Computed values

dimerized (100) face of Si0.5Ge0.5 (2×1 reconstruction, every dimer atom singly H-terminated), reaction Si-H* + AsH3 → Si-AsH2* + H2, supercell area of 1.22 nm²
functional: r²SCAN+rVV10
remark: one random arrangement of the alloy
interatomic distance across the newly formed As–Si bond in the relaxed product: 2.38 Å

otherwise H-covered Si(001)-2×1 with rebonded SB steps, reaction AsCl3(g) → AsCl2* + Cl* (dissociative adsorption) at two neighbouring rebonded atoms at a step's foot (bare Si and bare Si), 4.73 nm² cell
functional: r²SCAN+rVV10
interatomic distance of the newly created As-Si bond in the reaction product: 2.44 Å
interatomic distance of the newly created Cl-Si bond in the reaction product: 2.09 Å